First-principles data

| Formula | System | Theory | QTAIM charge of the reacting W atom at the transition state [e] | QTAIM charge of the reacting O atom at the transition state [e] | QTAIM charge of the reacting Hf atom at the transition state [e] | QTAIM charge of the reacting N atom at the transition state [e] |
|---|---|---|---|---|---|---|
| bare W(110) surface | reaction [C4H7O]* + Hf(NMe2)4 → NMe2* + [C4H7O]Hf(NMe2)3* (Hf(NMe2)4 = tetrakis(dimethylamido)hafnium) at a full inhibitor layer of butanal (bound by butanal → C4H7O* + ½ H2; 4.0 per nm²), less one molecule per cell,, lateral cell area: 1.48 nm² | r²SCAN+rVV10 | 0.46 | -1.20 | 2.43 | -1.22 |